Within RPBE ΔSCF on r²SCAN+rVV10 geometries, a surface Ta atom (bonded to 10 Ta, and to Al of the adsorbate; level with the adsorbate-free surface's top heavy atom; one of 2 alike) beside the adsorbed product of the step AlMe2* → AlMe* + Me* (earlier: AlMe3 monomer dissociates at its bond to Me) on bare Ta(110) (coverage 0.81 per nm²) (remark: its lab check passed, but had no case like this; the product may have lower forms) is found to have an EB(Ta 4f7/2) (EF = 0, calibrated to one experimental line) of 21.66 eV and a Ta 4f7/2 binding energy shift relative to the substrate peak of 0.09 eV.